First-principles data

With DFT (r2SCAN), we obtain for Ba2Ru2Cu4As5 (space group I4/mmm) a density of 7.09 g/cm^3, an energy relative to the most stable decomposition products of 42 meV atom⁻¹, an E_coh per atom of 4.13 eV per atom and a D(EF) of 0.47 per eV per atom.
With r²SCAN+rVV10, we obtain for LiYMgSe3 (space group C2/m) a density of 4.50 g/cm^3, an energy relative to the most stable decomposition products of 13 meV atom⁻¹ and an E_coh per atom of 4.44 eV per atom.